Q: What does r2SCAN+U give for Ba2NdMoO6 (P-1)?
A: The minimum Mo–O interatomic distance is 1.91 Å, the minimum Nd–O interatomic distance is 2.33 Å and the minimum Ba–O interatomic distance is 2.75 Å.

Task: estimate the r²SCAN result for ordered BeTe0.5S0.5 (I-42d).
Answer: minimum Be–S interatomic distance 2.15 Å and minimum Be–Te interatomic distance 2.43 Å

Task: estimate the r²SCAN result for Tl5Ho3 (Cmcm).
Answer: minimum Ho–Tl interatomic distance 3.07 Å

Q: What does r²SCAN give for GaLiNa2As2 (Cmce)?
A: The minimum Ga–As interatomic distance is 2.52 Å, the minimum Li–As interatomic distance is 2.62 Å and the minimum Na–As interatomic distance is 3.01 Å.